Calculated properties

We ran r2SCAN with the coupling to phonons on BaAgGe (P63/mmc) (spin-orbit: if heavy) and found that its γ (r2SCAN, with SOC correction if any) is 9.16 mJ/(mol K²).
When Hf2ZrN (Cmmm) is calculated with Eliashberg theory (on r2SCAN's linear response, with PBEsol's spin-orbit correction), the γ (r2SCAN, with SOC correction if any) is 4.78 mJ/(mol K²), the superconducting transition temperature from anisotropic Eliashberg theory in r2SCAN, including any correction for spin-orbit coupling is 0.0 K, the λep is 0.30, the superconducting critical temperature Tc from the isotropic Eliashberg equations is 0.0 K, the electron–phonon coupling constant times mean square phonon energy (r2SCAN, including any spin–orbit correction) is 266 meV² and the logarithmic average phonon frequency ω_log in r2SCAN, including any spin-orbit correction is 20.5 meV.
When CrB-type HfAl is calculated with Eliashberg theory (on r2SCAN's linear response, with PBEsol's spin-orbit correction), the γ (r2SCAN, with SOC correction if any) is 3.45 mJ/(mol K²), the superconducting transition temperature from anisotropic Eliashberg theory in r2SCAN, including any correction for spin-orbit coupling is 0.4 K, the λep is 0.42, the r2SCAN superconducting transition temperature from isotropic Eliashberg theory including any spin-orbit correction is 0.4 K, the clean-limit λL (r2SCAN, SOC-corrected where applicable) is 50 nm and the clean-limit coherence length (r2SCAN, with any SOC correction) is 1456 nm.
We ran Eliashberg theory (on r2SCAN's linear response, with PBEsol's spin-orbit correction) on Ac4BiTe3 (I4/mmm, tetragonal) and found that its γ (r2SCAN, with SOC correction if any) is 14.08 mJ/(mol K²), its superconducting transition temperature from anisotropic Eliashberg theory in r2SCAN, including any correction for spin-orbit coupling is 0.2 K, its λep (r2SCAN, with any SOC correction) is 0.41, its r2SCAN superconducting transition temperature from isotropic Eliashberg theory including any spin-orbit correction is 0.2 K, its clean-limit λL (r2SCAN, SOC-corrected where applicable) is 54 nm and its clean-limit coherence length (r2SCAN, with any SOC correction) is 3716 nm.
When Nb4AlC2 (Cmcm, orthorhombic) is calculated with r2SCAN with the coupling to phonons, the γ (r2SCAN, with SOC correction if any) is 10.24 mJ/(mol K²).
We ran r2SCAN with the coupling to phonons on La2NiN (Cmcm, orthorhombic) and found that its γ (r2SCAN, with SOC correction if any) is 7.60 mJ/(mol K²).
When HfTiN2 (R-3m, rhombohedral) is calculated with Eliashberg theory (on r2SCAN's linear response, with PBEsol's spin-orbit correction), the γ (r2SCAN, with SOC correction if any) is 6.59 mJ/(mol K²), the superconducting transition temperature from anisotropic Eliashberg theory in r2SCAN, including any correction for spin-orbit coupling is 11.5 K, the λep is 0.799, the r2SCAN superconducting transition temperature from isotropic Eliashberg theory including any spin-orbit correction is 10.6 K, the r2SCAN pairing gap variation over the Fermi surface, with spin-orbit correction if any is 48 % and the clean-limit λL (r2SCAN, SOC-corrected where applicable) is 38 nm.
When Ag3SiS4 (I-42m, tetragonal) is calculated with r2SCAN with the coupling to phonons, the γ (r2SCAN, with SOC correction if any) is 36.24 mJ/(mol K²).
When Ti4CuO2 (Cmcm, orthorhombic) is calculated with r2SCAN with the coupling to phonons, the γ (r2SCAN, with SOC correction if any) is 15.01 mJ/(mol K²).
We ran r2SCAN with the coupling to phonons on Zr3ON (R-3) and found that its γ (r2SCAN, with SOC correction if any) is 9.98 mJ/(mol K²).
When Ti3Al (P63/mmc) is calculated with r2SCAN with the coupling to phonons, the γ (r2SCAN, with SOC correction if any) is 5.58 mJ/(mol K²).
We ran Eliashberg theory (on r2SCAN's linear response, with PBEsol's spin-orbit correction) on Zr5Sb3S (P63/mcm, hexagonal) and found that its γ (r2SCAN, with SOC correction if any) is 14.87 mJ/(mol K²), its superconducting transition temperature from anisotropic Eliashberg theory in r2SCAN, including any correction for spin-orbit coupling is 1.3 K, its λep is 0.51, its superconducting critical temperature Tc from the isotropic Eliashberg equations is 1.2 K, its clean-limit λL (r2SCAN, SOC-corrected where applicable) is 89 nm and its clean-limit coherence length (r2SCAN, with any SOC correction) is 268 nm.
When Ti2Mo2C3 (C2/m, monoclinic) is calculated with r2SCAN with the coupling to phonons, the γ (r2SCAN, with SOC correction if any) is 7.62 mJ/(mol K²).
When BaPtGe (P213, cubic) is calculated with Eliashberg theory (on r2SCAN's linear response, with PBEsol's spin-orbit correction), the γ (r2SCAN, with SOC correction if any) is 1.76 mJ/(mol K²), the superconducting transition temperature from anisotropic Eliashberg theory in r2SCAN, including any correction for spin-orbit coupling is 0.0 K, the λep (r2SCAN, with any SOC correction) is 0.19, the r2SCAN superconducting transition temperature from isotropic Eliashberg theory including any spin-orbit correction is 0.0 K, the λ⟨ω²⟩ is 42.9 meV² and the logarithmic average phonon frequency ω_log in r2SCAN, including any spin-orbit correction is 11.4 meV.
When Rh4GeSb3 (Pm, monoclinic) is calculated with Eliashberg theory (on r2SCAN's linear response, with PBEsol's spin-orbit correction), the γ (r2SCAN, with SOC correction if any) is 10.78 mJ/(mol K²), the superconducting transition temperature from anisotropic Eliashberg theory in r2SCAN, including any correction for spin-orbit coupling is 0.9 K, the λep is 0.46, the superconducting critical temperature Tc from the isotropic Eliashberg equations is 0.6 K, the clean-limit λL (r2SCAN, SOC-corrected where applicable) is 75 nm and the clean-limit coherence length (r2SCAN, with any SOC correction) is 677 nm.
We ran Eliashberg theory (on r2SCAN's linear response, with PBEsol's spin-orbit correction) on ScZr2Bi (Cmcm, orthorhombic) and found that its γ (r2SCAN, with SOC correction if any) is 13.32 mJ/(mol K²), its superconducting transition temperature from anisotropic Eliashberg theory in r2SCAN, including any correction for spin-orbit coupling is 1.2 K, its λep is 0.48, its superconducting critical temperature Tc from the isotropic Eliashberg equations is 0.9 K, its clean-limit λL (r2SCAN, SOC-corrected where applicable) is 96 nm and its clean-limit coherence length (r2SCAN, with any SOC correction) is 256 nm.